Simulation summary

* otherwise clean Si(111)-2×2 with adatoms, band of the Ge-H stretch of GeH bonded to three Si (one mode per cell) at the reacting site before the step Cl* + H* → HCl(g) (at an adatom and the nearest rest atom (Si-Cl and Ge-H)), 1.5 nm² cell: r2SCAN+rVV10 wave number (harmonic) 2072 cm-1, anharmonic frequency (Morse estimate) 1994 cm-1, harmonic frequency with H replaced by D 1475 cm-1
* amorphous InGaZnO4 with 6.9 OH per nm², band of the Si-O stretch of O bonded to Ga and Si (one mode per cell) at the reacting site before the step O-H* + O-SiH2(NEt2)* → (O)2SiH2* + HNEt2 (earlier: SiH2(NEt2)2 binds at O-H and loses NEt2 as HNEt2), 1.2 nm² cell: rev-vdW-DF2 (remark: such values missed their lab check in r2SCAN+rVV10; one small patch, and a learned potential made the glass) wave number (harmonic) 936 cm-1
* sphalerite ZnSe, In-for-Zn substitution next to an Al-for-Zn substitution, charge 0, Cs symmetry, local vibrational mode: the highest of 3, mainly a stretch of Se-Al: PBEsol at r2SCAN's lattice harmonic frequency calculated in the 64-atom host supercell with one k-point 345 cm-1
* bare Ru(0001), band of the rock of CH3 bonded to N (the highest in wavenumber of 3 such; one mode per cell) at the reacting site before the step NMe2* → MeN=CH2* + H* (earlier: NMe2 is adsorbed alone), 1.0 nm² cell: rev-vdW-DF2 (remark: such values missed their lab check in r2SCAN+rVV10) wave number (harmonic) 1168 cm-1
* pristine Cu(111) slab, band of the C-O stretch of CO bonded to three Cu (one mode per cell) at the reacting site after the step Mo(CO)6 → Mo(CO)5* + CO*, in-plane cell area of 0.9 nm²: rev-vdW-DF2 (remark: such values missed their lab check in r2SCAN+rVV10; the product may have lower forms) wave number (harmonic) 1834 cm-1
* hydroxylated (0001) surface of hexagonal La<sub>2</sub>O<sub>3</sub> with 10.0 OH groups per square nanometer, band of the antisymmetric La-O stretch of OH bonded to three La (mixed with the bend of OH bonded to three La; one mode per cell) at the reacting site before the step O-H* + SiMe3(NMe2) → O-SiMe3* + HNMe2, in-plane cell area of 1.2 nm²: r2SCAN+rVV10 (remark: such values missed their lab check in r2SCAN+rVV10; one of several forms of this termination; less sure, as it couples to atoms that were held) wave number (harmonic) 395 cm-1
* wurtzite ZnO (space group #186), Al-for-Zn substitution next to an Ag-for-Zn substitution, charge +1, C1 symmetry, local vibrational mode: the highest of 8, mainly a stretch of O-Al: HSE06 at r2SCAN's lattice (remark: its lab check passed, but had no case like this) wave number within the harmonic approximation 752 cm-1
* hydroxylated monoclinic ZrO<sub>2</sub>(001) (bridging OH density 7.5 nm⁻²), band of the bend of OH bonded to two Zr (the 2nd highest in wavenumber of 3 such; 3 modes per cell) at the reacting site before the step O-H* + MoO2Cl2 → O-MoO2Cl* + HCl, in-plane cell area of 1.1 nm²: r2SCAN+rVV10 (remark: such values missed their lab check in r2SCAN+rVV10) ω<sub>harm</sub> (intensity-weighted mean) 696 cm-1, harmonic frequency with H replaced by D 532 cm-1